Calculated properties

| Compound | System | Theory | Remark | Energy barrier measured from the path's initial state [eV] | Saddle-point energy relative to the separated-reactant asymptote [eV] | Effective activation energy Ea,eff (largest rise from any state to any subsequent state, desorption included) [eV] |
|---|---|---|---|---|---|---|
| amorphous SiO2 surface bearing 1.4 free OH groups per square nanometer | etch step (*O)3SiF + HF(g) + NH3(g) → (*O)2SiF2 + *OH + NH3(g) (HF breaking the Si-O back bond, with NH3 as the proton's relay), at the Si that starts bonded to F at 1.58, O at 1.63, O at 1.63 and O at 1.65 Å, whose 1.65 Å bond breaks, 1.45 nm² cell | rev-vdW-DF2//r2SCAN+rVV10 | r2SCAN+rVV10 missed its lab check on barriers; a barrierless path may exist; a higher saddle may lie on the way; one patch of a glass that a learned potential made; one site of one small amorphous model; the saddle covers only a later part of the step; the surface is metastable, as it has a lower form | 0.08 | -1.34 | 0.58 |